First-principles data

trigonal GeAsTe₃ [P3̄1m] by r2SCAN+rVV10 → magnitude of e²qQ/h at the As site 26.0 MHz, highest As NQR frequency 13.0 MHz, V_zz(Te) 32.5 ×10²¹ V/m², η of the EFG at Te 0.07
monoclinic RbNbSBr₄ [C2] by r2SCAN+rVV10 → electron effective mass m* 1.70 m_e
tetragonal Y₂CuAu₄Ga₃ [P4̄m2] by DFT-r2SCAN → density of states at the Fermi energy including spin-orbit interaction 0.52 per eV per atom
tetragonal La₂Ni₃PdSn₄ [P4̄m2] by DFT-r2SCAN → ρλ product along the least favorable axis 19.0 ×10⁻¹⁶ Ω m²
tetragonal Mg₂TaAl₅ [I4/mmm] by DFT-r2SCAN → density of electronic states at ε_F 0.40 per eV per atom
trigonal TiNi₃Zn₂ [P3̄m1] by DFT-r2SCAN → J_s 0.006 T, P(E_F) -7 %
monoclinic BiGa₂Al(BO₃)₄ [C2] by DFT-r2SCAN → stiffness matrix element C11 258 GPa, stiffness matrix element C12 178 GPa, stiffness matrix element C13 143 GPa, stiffness matrix element C22 378 GPa, stiffness matrix element C23 138 GPa, stiffness matrix element C33 281 GPa
EuY2Se3 [P-3m1] by r2SCAN+rVV10 → shortest Y–Se bond length 2.86 Å, shortest Eu–Se bond length 2.99 Å
MnGe3I8 [R-3m] by r2SCAN+U+rVV10 → ⟨μ_spin(Mn)⟩ including induced moments 5 Bohr magnetons
orthorhombic Sr₃ZnIn [Cmcm] by DFT-r2SCAN → bare conduction-electron plasma energy E_p 2.61 eV, lowest bare plasma energy over all polarisations 2.48 eV, lowest bulk plasmon energy 9.27 eV, plasmonic quality factor −ε_1/ε_2 at 633 nm 0.88, absorptance averaged over the solar spectrum in the opaque limit 36 %, VLT (10 nm film) 46 %
delta-Ni₃Sb by DFT-r2SCAN → electron occupation of the 3d subshell per nickel atom 9.0, nickel 3d band centre (filled states only, Fermi level at zero) -1.91 eV, electron occupation of the 5s subshell per antimony atom 1.6, antimony 5s band centre (filled states only, Fermi level at zero) -11.20 eV, electron occupation of the 5p subshell per antimony atom 3.7, antimony 5p band centre (filled states only, Fermi level at zero) -5.33 eV
triclinic Na₄MoO₂N₂ [P1̄] by r2SCAN shifted to the HSE06 gap → refractive index at 589 nm for light polarized at 34° to b 1.82, refractive index (589 nm, 31° from c) 1.96, refractive index n at 52° from [100] (λ = 589 nm) 2.12